Calculated properties

Cu3P in P63/mmc | HSE06 | calculated band gap: 0.00 eV
rock-salt LiCl in Fm-3m | TPSS | calculated band gap: 6.76 eV; vs expt.: band gap 9.4 eV (NaCl structure)
Hf2TiN3 in P-3m1 | LDA | calculated band gap: 0.00 eV
δ′-LiAl3 in Pm-3m | PBE | calculated band gap: 0.00 eV
RuCoSi2 in P4/mmm | r2SCAN | calculated band gap: 0.00 eV
antifluorite Li2Te, under uniaxial strain of +2.4% in the [111] direction | HSE06 | calculated band gap: 3.71 eV
MgPd in Pm-3m, on the lattice of MgAu | r2SCAN | calculated band gap: 0.00 eV
fluorite-type SrF2, -0.75% isotropic strain within the (110) plane | HSE06@PBE | calculated band gap: 9.16 eV